We ran HSE06 + transition-state theory with r²SCAN prefactors on interstitial H in amorphous InGaZnO4 of low density (5.24 g/cm³) (mean over sites) (remark: a learned potential made the glass; not checked against measurements) and found that its log10 of the proton hop rate (s⁻¹) to another O, lowest-barrier hop, charge state +1, 100 °C is 4.2, its log10 of the proton hop rate (s⁻¹) to another O, lowest-barrier hop, charge state +1, 250 °C is 6.7 and its log10 of the proton hop rate (s⁻¹) to another O, lowest-barrier hop, charge state +1, 400 °C is 8.1.